DFT results

| formula | space group | case | measured | functional | result |
|---|---|---|---|---|---|
| Tm-Lu-Al compound TmLu$_3$Al$_8$ | P3m1, No. 156 | - | - | DFT (r2SCAN) | calculated density 6.57 g/cm3; E$_{hull}$ (compound itself excluded from the hull) 11 meV atom⁻¹; density of states at the Fermi energy 0.53 per eV per atom |
| Ba-Ir-Pt-In compound Ba$_5$IrPtIn | Ima2, No. 46 | - | - | DFT (r2SCAN) | calculated density 6.70 g/cm3; E$_{hull}$ (compound itself excluded from the hull) 14 meV atom⁻¹; cohesive energy 3.68 eV per atom; density of states at the Fermi energy 0.29 per eV per atom |
| ErNiSi (erbium nickel silicide) | Pnma, No. 62 | - | - | DFT (r2SCAN) | calculated density 8.57 g/cm3; E$_{hull}$ (compound itself excluded from the hull) -30 meV atom⁻¹; density of states at the Fermi energy 0.53 per eV per atom |
| Ag$_2$HgSiS$_4$ | I$\bar{4}$2m, No. 121 | - | - | DFT (r2SCAN) | calculated density 5.31 g/cm3; E$_{hull}$ (compound itself excluded from the hull) 11 meV atom⁻¹; cohesive energy 3.24 eV per atom |
| CuIr2O6 | P321 | - | - | DFT (r2SCAN) | calculated density 9.95 g/cm3; E$_{hull}$ (compound itself excluded from the hull) 66 meV atom⁻¹; cohesive energy 4.68 eV per atom; density of states at the Fermi energy 0.59 per eV per atom |
| LiMg$_6$GaTe$_8$ (lithium magnesium gallium telluride) | F$\bar{4}$3m, No. 216 | - | - | r²SCAN+rVV10 | calculated density 3.98 g/cm3; E$_{hull}$ (compound itself excluded from the hull) 37 meV atom⁻¹; cohesive energy 3.14 eV per atom |
| Mg$_2$NiRhSb$_2$ (magnesium nickel rhodium antimonide) | P$\bar{4}$m2, No. 115 | - | - | DFT (r2SCAN) | calculated density 6.58 g/cm3; E$_{hull}$ (compound itself excluded from the hull) 19 meV atom⁻¹; cohesive energy 3.60 eV per atom; density of states at the Fermi energy 0.53 per eV per atom |
| SbAs3O6 | P212121 | - | - | r²SCAN+rVV10 | calculated density 4.74 g/cm3; E$_{hull}$ (compound itself excluded from the hull) 42 meV atom⁻¹; cohesive energy 4.21 eV per atom |
| TaOI3 | P63/mcm | - | - | r²SCAN+rVV10 | calculated density 5.12 g/cm3; E$_{hull}$ (compound itself excluded from the hull) 62 meV atom⁻¹; cohesive energy 4.31 eV per atom |
| RbKNaTlF$_6$ | P2$_1$/c, No. 14 | - | - | DFT (r2SCAN) | calculated density 4.54 g/cm3; cohesive energy 3.65 eV per atom |
| GdAg11GaAs3Se16 | Cm | - | - | DFT (r2SCAN) | calculated density 5.84 g/cm3; E$_{hull}$ (compound itself excluded from the hull) 59 meV atom⁻¹; cohesive energy 3.02 eV per atom |
| Ir$_2$SbAsS$_2$ | P2$_1$, No. 4 | - | - | r²SCAN+rVV10 | calculated density 10.26 g/cm3; E$_{hull}$ (compound itself excluded from the hull) 34 meV atom⁻¹; cohesive energy 5.13 eV per atom |
| Lu3Y3NiCuGe4 | P2/c | - | - | DFT (r2SCAN) | calculated density 7.73 g/cm3; E$_{hull}$ (compound itself excluded from the hull) 96 meV atom⁻¹; cohesive energy 4.86 eV per atom; density of states at the Fermi energy 0.54 per eV per atom |
| ZnBe$_3$Se$_3$S | Pmn2$_1$, No. 31 | - | - | DFT (r2SCAN) | calculated density 4.23 g/cm3; E$_{hull}$ (compound itself excluded from the hull) 34 meV atom⁻¹; cohesive energy 3.88 eV per atom |
| Na3LiSn2O6 | C2/m | - | - | DFT (r2SCAN) | calculated density 4.94 g/cm3; E$_{hull}$ (compound itself excluded from the hull) -8 meV atom⁻¹; cohesive energy 4.33 eV per atom |
| ErY$_2$CuO$_6$ (erbium yttrium copper oxide) | P$\bar{1}$, No. 2 | - | - | DFT (r2SCAN) | calculated density 6.57 g/cm3; E$_{hull}$ (compound itself excluded from the hull) 22 meV atom⁻¹ |
| K2Y2S3 | R-3m | - | - | optB86b-vdW | calculated density 2.96 g/cm3; E$_{hull}$ (compound itself excluded from the hull) 27 meV atom⁻¹; density of states at the Fermi energy 0.31 per eV per atom |
| Rb$_6$ZnAs$_2$Te | R$\bar{3}$m, No. 166 | - | - | r²SCAN+rVV10 | calculated density 3.29 g/cm3; E$_{hull}$ (compound itself excluded from the hull) 1 meV atom⁻¹; cohesive energy 2.27 eV per atom |
| WOsSi (tungsten osmium silicide) | F$\bar{4}$3m, No. 216 | - | - | DFT (r2SCAN) | calculated density 13.42 g/cm3; cohesive energy 7.10 eV per atom; density of states at the Fermi energy 0.069 per eV per atom |
| CsTi3InSn4 | P6/mmm | - | - | r²SCAN+rVV10 | calculated density 6.37 g/cm3; E$_{hull}$ (compound itself excluded from the hull) 149 meV atom⁻¹; cohesive energy 3.80 eV per atom; density of states at the Fermi energy 0.35 per eV per atom |
| Ta$_{13}$ZnC$_{14}$ (tantalum zinc carbide) | R$\bar{3}$, No. 148 | - | - | DFT (r2SCAN) | calculated density 13.82 g/cm3; E$_{hull}$ (compound itself excluded from the hull) 74 meV atom⁻¹; cohesive energy 8.12 eV per atom; density of states at the Fermi energy 0.26 per eV per atom |
| KTeF$_5$ | P4/nmm, No. 129 | - | KTeF5 (Pbcm): density 3.547 g/cm³ (single crystal, 298 K, X-ray density) | DFT (r2SCAN) | calculated density 3.78 g/cm3; E$_{hull}$ (compound itself excluded from the hull) 6 meV atom⁻¹; cohesive energy 3.64 eV per atom |
| Hf5TiO12 | P1 | - | - | DFT (r2SCAN) | calculated density 8.44 g/cm3; E$_{hull}$ (compound itself excluded from the hull) 136 meV atom⁻¹; cohesive energy 7.54 eV per atom |
| CuInO$_3$ (copper indium oxide) | Cmcm, No. 63 | no spin | - | DFT (r2SCAN) | calculated density 6.61 g/cm3 |